{"formula": "YBi2TaO8", "sg": "#65", "xc": "DFT (r2SCAN)", "field gradient Vzz (Ta) [×10²¹ V/m²]": -15.1, "field gradient's asymmetry (Ta)": 0.10, "quadrupole coupling size (Ta) [MHz]": 1160, "highest NQR line (Ta) [MHz]": 248}
{"formula": "Ba2CaRe2N6", "sg": "#12", "xc": "DFT (r2SCAN)", "field gradient Vzz (Ba) [×10²¹ V/m²]": 7.15, "field gradient's asymmetry (Ba)": 0.23, "quadrupole coupling size (Ba) [MHz]": 40.8, "highest NQR line (Ba) [MHz]": 20.6, "field gradient Vzz (Ca) [×10²¹ V/m²]": -2.49, "field gradient's asymmetry (Ca)": 0.32}